DFT results

Compound & Space group & Functional & Result \\
\hline
Ta2Eu3N6 & I4/mmm & r2SCAN meta-GGA & 5d-projected local density of states at the Fermi level per eV per europium atom 0.056; 4f-projected local density of states at the Fermi level per eV per europium atom 2.09; 5d-projected local density of states at the Fermi level per eV per tantalum atom 0.055; 2p-projected local density of states at the Fermi level per eV per nitrogen atom 0.19 \\
SrBiRhO6 & P-31c & r2SCAN meta-GGA & plasma frequency 1.12 eV; v_F,rms 1.60 ×10⁵ m/s; ρλ 73.4 ×10⁻¹⁶ Ω m²; ħω_p,min 0.03 eV; plasma frequency along the direction where it is highest 1.37 eV; resistivity–mean free path product along the best axis 49.0 ×10⁻¹⁶ Ω m² \\
Th(NO3)2(OH)2·2H2O & C2/c & r2SCAN+rVV10 & E above hull 0.0 meV atom⁻¹; cohesive energy of the solid 4.39 eV atom⁻¹; ρ_calc 3.97 g/cm3; formation energy E_f calculated with spin–orbit coupling (SOC) -1.319 eV atom⁻¹ \\
C5H4O2N2 & P21/m & r2SCAN+rVV10 & number of 2p electrons per nitrogen atom in filled states 3.7; occupied N 2p band centre relative to the VBM -3.72 eV \\
AgLaSrSeS2 & Cmcm & r2SCAN+rVV10 & EFG tensor eigenvalue V_zz for La 5.54 ×10²¹ V/m²; η_Q(La) 0.61; size of the La NMR quadrupolar coupling C_Q 27.6 MHz; highest pure quadrupole resonance frequency of lanthanum 5.69 MHz; EFG tensor eigenvalue V_zz for Se -10.3 ×10²¹ V/m²; η_Q(Se) 0.39 \\
NpNaCs2Cl6 & I4/m & r2SCAN+rVV10 shifted to the HSE06 gap & direct-transition absorption onset at α = 1 × 10⁴ cm⁻¹ 4.83 eV; calculated absorption threshold measured from the band-gap energy 1.08 eV; direct-transition absorption onset at α = 10 × 10⁴ cm⁻¹ 5.01 eV; direct absorption coefficient at 589 nm 0.00 per μm; theoretical maximum power conversion efficiency of a 0.5 μm thick solar cell from direct absorption 0.1 % \\
VRb6P4 & P63mc & r2SCAN+rVV10 & net spin moment 0.1 μB/atom \\
FeLiSi2O6 pyroxene & C2/c & r2SCAN+U & splitting between the top valence band and the next same-spin band 0.00 eV \\